{"formula": "polar orthorhombic (Pca21) ZrO2 with Al on 6.25% of the cation sites and compensating vacancies on 1.56% of the O sites", "case": "(111) film at 0% biaxial strain, one quasi-random Zr30Al2O63 cell, single domain, axis 1 the long one and 3 along the polarization as counted from fluorite", "xc": "r2SCAN", "remark": "not checked against measurements", "elastic stiffness coefficient c44 (Voigt notation) [GPa]": 69, "elastic stiffness coefficient c55 (Voigt notation) [GPa]": 49, "elastic stiffness coefficient c66 (Voigt notation) [GPa]": 86}
{"formula": "polar orthorhombic (Pca21) Hf0.5Zr0.5O2 with Ti on 6.25% of the cation sites", "case": "(001) film at -1% biaxial strain, one quasi-random Hf15Zr15Ti2O64 cell, single domain, axis 1 the long one and 3 along the polarization as counted from fluorite", "xc": "PBEsol", "remark": "not checked against measurements", "elastic stiffness coefficient c44 (Voigt notation) [GPa]": 85, "elastic stiffness coefficient c55 (Voigt notation) [GPa]": 90, "elastic stiffness coefficient c66 (Voigt notation) [GPa]": 134}
{"formula": "Pca2₁ ZrO2", "case": "(101) film, equibiaxial strain -3%, single domain, long axis labelled 1, polarization axis labelled 3 with its sense taken from the fluorite parent", "xc": "LDA", "remark": "not checked against measurements", "elastic stiffness coefficient c44 (Voigt notation) [GPa]": 94, "elastic stiffness coefficient c55 (Voigt notation) [GPa]": 104, "elastic stiffness coefficient c66 (Voigt notation) [GPa]": 147}
{"formula": "Pca2₁ HfO2 with Ba on 3.12% and Nb on 6.25% of the cation sites", "case": "fully relaxed (zero stress), one Hf29Nb2BaO64 SQS realization, single ferroelectric domain, Voigt axes 1 ∥ long lattice vector and 3 ∥ P counted from fluorite", "xc": "PBEsol", "remark": "not checked against measurements", "elastic stiffness coefficient c44 (Voigt notation) [GPa]": 85, "elastic stiffness coefficient c55 (Voigt notation) [GPa]": 85, "elastic stiffness coefficient c66 (Voigt notation) [GPa]": 123}
{"formula": "Pca2₁ HfO2 with Al on 12.5% and Nb on 12.5% of the cation sites", "case": "fully relaxed (zero stress), one Hf24Al4Nb4O64 SQS realization, single ferroelectric domain, Voigt axes 1 ∥ long lattice vector and 3 ∥ P counted from fluorite", "xc": "LDA", "remark": "not checked against measurements", "elastic stiffness coefficient c44 (Voigt notation) [GPa]": 77, "elastic stiffness coefficient c55 (Voigt notation) [GPa]": 69, "elastic stiffness coefficient c66 (Voigt notation) [GPa]": 112}
{"formula": "polar orthorhombic (Pca21) ZrO2 with Er on 6.25% of the cation sites and compensating vacancies on 1.56% of the O sites", "case": "biaxially strained (0%) (001) film, one Zr30Er2O63 special quasi-random supercell, monodomain state, direction 1 the long axis and direction 3 the polar axis, with P measured from fluorite", "xc": "PBEsol", "remark": "not checked against measurements", "elastic stiffness coefficient c44 (Voigt notation) [GPa]": 76, "elastic stiffness coefficient c55 (Voigt notation) [GPa]": 73, "elastic stiffness coefficient c66 (Voigt notation) [GPa]": 107}
{"formula": "polar orthorhombic (Pca21) ZrO2 with N on 3.12% of the anion sites and compensating vacancies on 1.56% of the O sites", "case": "(111) film at +2% biaxial strain, Zr32O61N2 cell, single domain, axis 1 the long one and 3 along the polarization as counted from fluorite", "xc": "PBEsol", "remark": "not checked against measurements", "elastic stiffness coefficient c44 (Voigt notation) [GPa]": 70, "elastic stiffness coefficient c55 (Voigt notation) [GPa]": 63, "elastic stiffness coefficient c66 (Voigt notation) [GPa]": 94}
{"formula": "Ti-alloyed polar Pca2₁ ZrO2 with Ti on 12.5% of cation sites", "case": "biaxially strained (0%) (001) film, one Zr28Ti4O64 special quasi-random supercell, monodomain state, direction 1 the long axis and direction 3 the polar axis, with P measured from fluorite", "xc": "r2SCAN", "remark": "not checked against measurements", "elastic stiffness coefficient c44 (Voigt notation) [GPa]": 78, "elastic stiffness coefficient c55 (Voigt notation) [GPa]": 57, "elastic stiffness coefficient c66 (Voigt notation) [GPa]": 102}
{"formula": "Pca2₁ ZrO2 with 6.25% Y on cation sites and 3.12% F on anion sites", "case": "fully relaxed (zero stress), one Zr30Y2O62F2 SQS realization, single ferroelectric domain, Voigt axes 1 ∥ long lattice vector and 3 ∥ P counted from fluorite", "xc": "PBEsol", "remark": "not checked against measurements", "elastic stiffness coefficient c44 (Voigt notation) [GPa]": 80, "elastic stiffness coefficient c55 (Voigt notation) [GPa]": 80, "elastic stiffness coefficient c66 (Voigt notation) [GPa]": 113}
{"formula": "polar orthorhombic (Pca21) Hf0.5Zr0.5O2 with Mg on 3.12% of the cation sites and compensating vacancies on 1.56% of the O sites", "case": "(001) film at -1% biaxial strain, one quasi-random Zr16Hf15MgO63 cell, single domain, axis 1 the long one and 3 along the polarization as counted from fluorite", "xc": "LDA", "remark": "not checked against measurements", "elastic stiffness coefficient c44 (Voigt notation) [GPa]": 85, "elastic stiffness coefficient c55 (Voigt notation) [GPa]": 93, "elastic stiffness coefficient c66 (Voigt notation) [GPa]": 132}
{"formula": "polar orthorhombic (Pca21) ZrO2 with La on 6.25% of the cation sites and compensating vacancies on 1.56% of the O sites", "case": "fully relaxed (zero stress), one Zr30La2O63 SQS realization, single ferroelectric domain, Voigt axes 1 ∥ long lattice vector and 3 ∥ P counted from fluorite", "xc": "r2SCAN+rVV10", "remark": "not checked against measurements", "elastic stiffness coefficient c44 (Voigt notation) [GPa]": 82, "elastic stiffness coefficient c55 (Voigt notation) [GPa]": 77, "elastic stiffness coefficient c66 (Voigt notation) [GPa]": 107}
{"formula": "polar orthorhombic (Pca21) ZrO2 with La on 6.25% of the cation sites and compensating vacancies on 1.56% of the O sites", "case": "(111) film at -2% biaxial strain, one quasi-random Zr30La2O63 cell, single domain, axis 1 the long one and 3 along the polarization as counted from fluorite", "xc": "LDA", "remark": "not checked against measurements", "elastic stiffness coefficient c44 (Voigt notation) [GPa]": 76, "elastic stiffness coefficient c55 (Voigt notation) [GPa]": 74, "elastic stiffness coefficient c66 (Voigt notation) [GPa]": 107}
{"formula": "polar orthorhombic (Pca21) HfO2 with Lu on 6.25% of the cation sites and compensating vacancies on 1.56% of the O sites", "case": "fully relaxed (zero stress), one Hf30Lu2O63 SQS realization, single ferroelectric domain, Voigt axes 1 ∥ long lattice vector and 3 ∥ P counted from fluorite", "xc": "PBEsol", "remark": "not checked against measurements", "elastic stiffness coefficient c44 (Voigt notation) [GPa]": 85, "elastic stiffness coefficient c55 (Voigt notation) [GPa]": 83, "elastic stiffness coefficient c66 (Voigt notation) [GPa]": 120}
{"formula": "Ce-alloyed polar Pca2₁ HfO2 with Ce on 6.25% of cation sites", "case": "biaxially strained (0%) (111) film, one Hf30Ce2O64 special quasi-random supercell, monodomain state, direction 1 the long axis and direction 3 the polar axis, with P measured from fluorite", "xc": "r2SCAN+rVV10", "remark": "not checked against measurements", "elastic stiffness coefficient c44 (Voigt notation) [GPa]": 95, "elastic stiffness coefficient c55 (Voigt notation) [GPa]": 93, "elastic stiffness coefficient c66 (Voigt notation) [GPa]": 133}
{"formula": "polar orthorhombic (Pca21) Hf0.5Zr0.5O2 with Bi on 12.5% of the cation sites and compensating vacancies on 3.12% of the O sites", "case": "stress-free, one quasi-random Hf14Zr14Bi4O62 cell, single domain, axis 1 the long one and 3 along the polarization as counted from fluorite", "xc": "HSE06", "remark": "not checked against measurements", "elastic stiffness coefficient c44 (Voigt notation) [GPa]": 79, "elastic stiffness coefficient c55 (Voigt notation) [GPa]": 48, "elastic stiffness coefficient c66 (Voigt notation) [GPa]": 93}
{"formula": "polar orthorhombic (Pca21) HfO2 with Eu on 6.25% of the cation sites and compensating vacancies on 1.56% of the O sites", "case": "fully relaxed (zero stress), one Hf30Eu2O63 SQS realization, single ferroelectric domain, Voigt axes 1 ∥ long lattice vector and 3 ∥ P counted from fluorite", "xc": "HSE06", "remark": "not checked against measurements", "elastic stiffness coefficient c44 (Voigt notation) [GPa]": 92, "elastic stiffness coefficient c55 (Voigt notation) [GPa]": 78, "elastic stiffness coefficient c66 (Voigt notation) [GPa]": 118}
{"formula": "Ge-alloyed polar Pca2₁ ZrO2 with Ge on 6.25% of cation sites", "case": "biaxially strained (+2%) (111) film, one Zr30Ge2O64 special quasi-random supercell, monodomain state, direction 1 the long axis and direction 3 the polar axis, with P measured from fluorite", "xc": "PBEsol", "remark": "not checked against measurements", "elastic stiffness coefficient c44 (Voigt notation) [GPa]": 69, "elastic stiffness coefficient c55 (Voigt notation) [GPa]": 22, "elastic stiffness coefficient c66 (Voigt notation) [GPa]": 74}
{"formula": "polar orthorhombic (Pca21) Hf0.5Zr0.5O2 with Sc on 12.5% of the cation sites and compensating vacancies on 3.12% of the O sites", "case": "(001) film at -2% biaxial strain, one quasi-random Hf14Zr14Sc4O62 cell, single domain, axis 1 the long one and 3 along the polarization as counted from fluorite", "xc": "PBEsol", "remark": "not checked against measurements; the polar phase is strongly distorted", "elastic stiffness coefficient c44 (Voigt notation) [GPa]": 62, "elastic stiffness coefficient c55 (Voigt notation) [GPa]": 58, "elastic stiffness coefficient c66 (Voigt notation) [GPa]": 100}
{"formula": "polar orthorhombic (Pca21) ZrO2 with In on 6.25% of the cation sites and compensating vacancies on 1.56% of the O sites", "case": "biaxially strained (0%) (111) film, one Zr30In2O63 special quasi-random supercell, monodomain state, direction 1 the long axis and direction 3 the polar axis, with P measured from fluorite", "xc": "PBEsol", "remark": "not checked against measurements", "elastic stiffness coefficient c44 (Voigt notation) [GPa]": 76, "elastic stiffness coefficient c55 (Voigt notation) [GPa]": 75, "elastic stiffness coefficient c66 (Voigt notation) [GPa]": 106}
{"formula": "polar orthorhombic (Pca21) HfO2 with 25% Zr on the cation sites, the dopants filling adjacent cation planes in turn, normal to the a axis", "case": "fully relaxed (zero stress), Hf24Zr8O64 supercell, single ferroelectric domain, Voigt axes 1 ∥ long lattice vector and 3 ∥ P counted from fluorite", "xc": "r2SCAN+rVV10", "remark": "not checked against measurements", "elastic stiffness coefficient c44 (Voigt notation) [GPa]": 97, "elastic stiffness coefficient c55 (Voigt notation) [GPa]": 98, "elastic stiffness coefficient c66 (Voigt notation) [GPa]": 139}
{"formula": "polar orthorhombic (Pca21) Hf0.5Zr0.5O2 with Gd on 12.5% of the cation sites and compensating vacancies on 3.12% of the O sites", "case": "biaxially strained (0%) (001) film, one Hf14Zr14Gd4O62 special quasi-random supercell, monodomain state, direction 1 the long axis and direction 3 the polar axis, with P measured from fluorite", "xc": "PBEsol", "remark": "not checked against measurements", "elastic stiffness coefficient c44 (Voigt notation) [GPa]": 71, "elastic stiffness coefficient c55 (Voigt notation) [GPa]": 58, "elastic stiffness coefficient c66 (Voigt notation) [GPa]": 94}
{"formula": "polar orthorhombic (Pca21) HfO2 with Y on 6.25% of the cation sites and compensating vacancies on 1.56% of the O sites", "case": "biaxially strained (-2%) (111) film, one Hf30Y2O63 special quasi-random supercell, monodomain state, direction 1 the long axis and direction 3 the polar axis, with P measured from fluorite", "xc": "r2SCAN", "remark": "not checked against measurements", "elastic stiffness coefficient c44 (Voigt notation) [GPa]": 92, "elastic stiffness coefficient c55 (Voigt notation) [GPa]": 89, "elastic stiffness coefficient c66 (Voigt notation) [GPa]": 129}
{"formula": "polar orthorhombic (Pca21) ZrO2 with Lu on 6.25% of the cation sites and compensating vacancies on 1.56% of the O sites", "case": "fully relaxed (zero stress), one Zr30Lu2O63 SQS realization, single ferroelectric domain, Voigt axes 1 ∥ long lattice vector and 3 ∥ P counted from fluorite", "xc": "PBEsol", "remark": "not checked against measurements", "elastic stiffness coefficient c44 (Voigt notation) [GPa]": 76, "elastic stiffness coefficient c55 (Voigt notation) [GPa]": 75, "elastic stiffness coefficient c66 (Voigt notation) [GPa]": 108}
{"formula": "Si-alloyed polar Pca2₁ Hf0.5Zr0.5O2 with Si on 6.25% of cation sites", "case": "biaxially strained (-2%) (001) film, one Hf15Zr15Si2O64 special quasi-random supercell, monodomain state, direction 1 the long axis and direction 3 the polar axis, with P measured from fluorite", "xc": "r2SCAN+rVV10", "remark": "not checked against measurements", "elastic stiffness coefficient c44 (Voigt notation) [GPa]": 76, "elastic stiffness coefficient c55 (Voigt notation) [GPa]": 51, "elastic stiffness coefficient c66 (Voigt notation) [GPa]": 114}